Simulation summary

HSE06 ΔSCF on r2SCAN+rVV10 geometries gives a C atom (in C6H20InN3; bonded to 3 H and N; 1.2 Å above the adsorbate-free surface's top heavy atom) of reacted In(NMe2)3 (turned into C6H20InN3 (with H2 from the slab, on O)) on α-cristobalite SiO2(101) with 4.9 single silanols per nm² (coverage 0.61 per nm²) (remark: not checked against measurements; other products may be lower) a core-level C 1s binding-energy shift (relative to C bonded to 3 H and N in gaseous In(NMe2)3) of 0.10 eV.